Computed values

compound & system & method & remark & binding energy of the Ti 2p3/2 photoemission line (zero at the Fermi level, calibrated using one measured line) [eV] \\
\hline
bare TiSi$_2$ (001) substrate (C54 phase) & surface Ti atom (bonded to 7 Si, and to O and C of the adsorbate; 0.1 Å above the adsorbate-free surface's top heavy atom) beside intact adsorbed CoCp(CO)2, θ = 0.64 nm⁻² & PBEsol ΔSCF on r2SCAN+rVV10 geometries & its lab check passed, but had no case like this; the thin slab distorts; the surface is metastable, as it has a lower form; its calibration, in a metal, may not carry over; at best metastable, as a reacted form is lower; a bond of the surface opens & 453.99 \\
pristine TiN (100) facet & surface Ti atom (bonded to 5 N, and to Cl of the adsorbate; 0.1 Å below the adsorbate-free surface's top heavy atom; one of 3 alike) beside intact adsorbed SiHCl3, θ = 0.86 nm⁻² & RPBE ΔSCF on r2SCAN+rVV10 geometries & its lab check passed, but had no case like this; its calibration, in a metal, may not carry over; at best metastable, as a reacted form is lower & 454.74 \\